Calculated properties

NbIr₃ in #221, +2.25% biaxial strain in the (001) plane by AM05 => near-Fermi-level density of states (DOS, window half-width ≈ 0.2 eV) 0.435 states/eV per atom, ⟨vF⟩ 5.728 10⁵ m/s, elastic strain energy 26.49 meV atom⁻¹, average in-plane stress (tensile positive) 12.52 GPa
Hf₅Cd in #123, +2% uniaxial strain along [100] by DFT (LDA) => near-Fermi-level density of states (DOS, window half-width ≈ 0.2 eV) 1.229 states/eV per atom
Mg₂Rh in #15 by DFT-PBEsol => near-Fermi-level density of states (DOS, window half-width ≈ 0.2 eV) 0.452 states/eV per atom, Voigt–Reuss–Hill shear modulus 25.85 GPa, polycrystalline Young's modulus (Hill) 70.66 GPa, orientationally averaged unscreened plasma frequency 4.566 eV, mean ρ0 × λ over crystal directions 13.39 10⁻¹⁶ Ω m², Poisson's ratio (Hill) 0.367
CdSn₄SeTe₄ in #107 by optB88-vdW => near-Fermi-level density of states (DOS, window half-width ≈ 0.2 eV) 0.086 states/eV per atom
TiNiCuAl in F-43m by DFT (LDA) => near-Fermi-level density of states (DOS, window half-width ≈ 0.2 eV) 0.496 states/eV per atom, ⟨vF⟩ 3.226 10⁵ m/s
MoGeO₂ in #166, -2% uniaxial strain along [11-20] by HSE12s (remark: doubtful) => near-Fermi-level density of states (DOS, window half-width ≈ 0.2 eV) 0.279 states/eV per atom
BaIrSiO₆ in #149, -1% uniaxial strain along [11-20] by optB86b-vdW => near-Fermi-level density of states (DOS, window half-width ≈ 0.2 eV) 0.649 states/eV per atom, spin polarization around the Fermi energy 28.43 %, maximum spin magnetic moment on a single atom 0.769 Bohr magnetons
NbPt₃ in #194, on the lattice of NbIr3 by WC => near-Fermi-level density of states (DOS, window half-width ≈ 0.2 eV) 0.656 states/eV per atom
NiIn₂ in #225, +2% biaxial strain in the (001) plane, other dimensions held by DFT-PBEsol => near-Fermi-level density of states (DOS, window half-width ≈ 0.2 eV) 0.458 states/eV per atom, ⟨vF⟩ 9.423 10⁵ m/s, elastic strain energy 9.947 meV atom⁻¹, average in-plane stress (tensile positive) 3.877 GPa
TaPt in #63 by r²SCAN+SOC => near-Fermi-level density of states (DOS, window half-width ≈ 0.2 eV) 0.764 states/eV per atom, ⟨vF⟩ 3.296 10⁵ m/s
Fe₃Co₄Ge in #123, at 2 GPa by DFT-PBEsol => near-Fermi-level density of states (DOS, window half-width ≈ 0.2 eV) 0.778 states/eV per atom, spin polarization around the Fermi energy -52.75 %, maximum spin magnetic moment on a single atom 2.802 Bohr magnetons
Sr₂Mg₂HfScAu₄ in #21, on the lattice of Sr2Mg2HfScPt4 by optPBE-vdW => near-Fermi-level density of states (DOS, window half-width ≈ 0.2 eV) 0.970 states/eV per atom
SrSnP in #129 by DFT (LDA) => near-Fermi-level density of states (DOS, window half-width ≈ 0.2 eV) 0.266 states/eV per atom
LaPd₂Au₄ in #139, on the lattice of SrPd2Au4 by DFT-r2SCAN => near-Fermi-level density of states (DOS, window half-width ≈ 0.2 eV) 0.367 states/eV per atom
FeRu3 in C2/m by PBEsol+SOC (remark: not the ground state) => near-Fermi-level density of states (DOS, window half-width ≈ 0.2 eV) 1.244 states/eV per atom, maximum spin magnetic moment on a single atom 2.126 Bohr magnetons, maximum on-site orbital magnetic moment (absolute value) 0.073 Bohr magnetons
InGa₃N₃As in #8, +3% biaxial strain in the (010) plane by DFT-PBEsol => near-Fermi-level density of states (DOS, window half-width ≈ 0.2 eV) 0.099 states/eV per atom, elastic strain energy 18.94 meV atom⁻¹, average in-plane stress (tensile positive) 6.403 GPa
Ni₂GaAl in #123 by SG4 => near-Fermi-level density of states (DOS, window half-width ≈ 0.2 eV) 0.409 states/eV per atom, ⟨vF⟩ 6.932 10⁵ m/s
CdHf₃N₄ in #221 by DFT-r2SCAN => near-Fermi-level density of states (DOS, window half-width ≈ 0.2 eV) 0.155 states/eV per atom, Voigt–Reuss–Hill shear modulus 155.2 GPa, polycrystalline Young's modulus (Hill) 387.9 GPa, C11 506.3 GPa, C12 134.3 GPa, C44 137.4 GPa
ScB₄N₅ in #119 by DFT-PBEsol => near-Fermi-level density of states (DOS, window half-width ≈ 0.2 eV) 0.215 states/eV per atom
CuNb₂S₅O in #1, +4.5% uniaxial strain along [010], other dimensions held by PBEsol+U => near-Fermi-level density of states (DOS, window half-width ≈ 0.2 eV) 0.304 states/eV per atom
BaAgSn in P-6m2 by DFT-HSE06 => near-Fermi-level density of states (DOS, window half-width ≈ 0.2 eV) 0.445 states/eV per atom, ⟨vF⟩ 5.540 10⁵ m/s
vanadium tetraphosphide in #15 by DFT (LDA) => near-Fermi-level density of states (DOS, window half-width ≈ 0.2 eV) 0.477 states/eV per atom
Rh₂CdHg₃ in #65 by SCAN => near-Fermi-level density of states (DOS, window half-width ≈ 0.2 eV) 0.359 states/eV per atom
BaLaPd₂P₂ in #164, at 6 GPa by WC => near-Fermi-level density of states (DOS, window half-width ≈ 0.2 eV) 0.265 states/eV per atom
Zr₃Ag in #223 by r²SCAN-L => near-Fermi-level density of states (DOS, window half-width ≈ 0.2 eV) 1.316 states/eV per atom
Mo₄ZnInC₂ in #187 by DFT-r2SCAN => near-Fermi-level density of states (DOS, window half-width ≈ 0.2 eV) 0.521 states/eV per atom
W7Ge in Pm-3, on the lattice of V7Ge by DFT-r2SCAN => near-Fermi-level density of states (DOS, window half-width ≈ 0.2 eV) 0.486 states/eV per atom
ScCdPt₄ in #216 by DFT-r2SCAN => near-Fermi-level density of states (DOS, window half-width ≈ 0.2 eV) 0.361 states/eV per atom
TiSi₃Ge₄ in #6 by DFT-r2SCAN => near-Fermi-level density of states (DOS, window half-width ≈ 0.2 eV) 0.280 states/eV per atom
HfRu₂Cd in #123 by DFT-HSE06 => near-Fermi-level density of states (DOS, window half-width ≈ 0.2 eV) 0.425 states/eV per atom, spin polarization around the Fermi energy -17.31 %, maximum spin magnetic moment on a single atom 0.621 Bohr magnetons
Mn₃SnGe₂ in #191 by TM => near-Fermi-level density of states (DOS, window half-width ≈ 0.2 eV) 0.412 states/eV per atom, spin polarization around the Fermi energy -26.18 %, maximum spin magnetic moment on a single atom 2.108 Bohr magnetons
HfZr₄Ag in #123 by WC => near-Fermi-level density of states (DOS, window half-width ≈ 0.2 eV) 1.142 states/eV per atom